DFT results

We ran r²SCAN on a Zn atom (bonded to 4 O; 3.80 Å from the defect) at an O vacancy (charge +2; the missing O was bonded to 2 In and 2 Zn; nearest metals Zn at 2.1 Å, In at 2.3 Å, In at 2.5 Å, Zn at 3.0 Å and Zn at 3.1 Å) in amorphous In-Zn oxide (In:Zn = 1:1) (remark: such values missed their lab check; a learned potential made the glass) and found that its ⁶⁷Zn quadrupolar coupling constant C_Q is -8.7 MHz and its EFG tensor asymmetry is 0.69.

We ran optB86b-vdW on monolayer WS2 on a polar monolayer of α-In2Se3-type Ga2S3 (2×2 on √3×√3 cells, rotated by 30°, the polar layer strained to fit, the polar layer's dipole towards WS2, which lies on its fourfold side) (remark: not checked against measurements) and found that its interlayer binding energy Eb is 18.29 meV/Å², its d_int (distance between the layers' facing atomic planes) is 3.370 angstrom and its electrostatic potential offset of the upper vacuum from the lower vacuum is 1.327 V.

We ran RPBE//rev-vdW-DF2 on adsorbed atomic silicon on Si-terminated TaSi2(10-12) (supercell area of 1.53 nm²) (remark: not checked against measurements; the surface itself rearranges; at best metastable in rev-vdW-DF2) and found that its mean energy of formation per adsorbate from SiH4(g) and H2(g) at 15.7 per nm² is 0.14 eV.

We ran transition-state theory on rev-vdW-DF2//r²SCAN+rVV10 on the reaction O-H* + TiCl4 → O-TiCl3* + HCl at a full inhibitor layer of bis(dimethylamino)dimethylsilane (bound by SiMe2(NMe2)2 + H* → SiC4H12N* + C2H7N; 2.1 per nm²) on a-SiO2 slab with 4.1 surface OH per nm² (surface cell area 1.45 nm², p = 10 Pa) (remark: not checked against measurements; one patch of a glass that a learned potential made; the slab has a lower form; with estimated vibrations) and found that its log10(net TOF / s⁻¹) at 150 °C, without competing reactions is -2.0, its log10(net TOF / s⁻¹) at 250 °C, without competing reactions is -1.7 and its log10(net TOF / s⁻¹) at 350 °C, without competing reactions is -1.5.